DFT results

[hybrid DFT (HSE06)] trigonal sodium rhodium telluride NaRhTe2 (P-3m1, no. 164): calculated least direct gap = 1.13 eV, calculated band gap with spin-orbit coupling = 0.48 eV, calculated least direct gap with spin-orbit coupling = 1.02 eV
[DFT (r2SCAN)] ScHfTi2As2 (I4mm): mean Bader charge (Sc) = 1.47 e, mean Bader charge (Hf) = 1.17 e, mean Bader charge (Ti) = 0.69 e, mean Bader charge (As) = -2.02 e
[DFT (r2SCAN)] cubic Y-Mn-Fe compound YMnFe4 (F-43m, no. 216): site moments (Y) = -0.34 μB, site moments (Mn) = 3.93 μB, site moments (Fe) = 2.67 μB
[hybrid DFT (HSE06)] cubic rubidium nickel tin fluoride Rb2NiSnF6 (Fm-3m, no. 225): sizes of the largest moments within atomic spheres (Ni) = 1.75 μB